DFT results

Calculations on Ag interstitial at the perfect 60° dislocation in cubic silicon (Fd-3m) (Burgers vector 1/2⟨110⟩, line along ⟨110⟩, glide plane (111), core structure: glide set, with a 5/7 ring and its core atoms paired along the line, one defect per 15.4 Å of line) with DFT (r2SCAN) yield a nearest-neighbor distance of Ag in bulk, q = +1 of 2.50 angstrom and a Lowdin charge of Ag, bulk defect in charge state +1 of 0.88 e.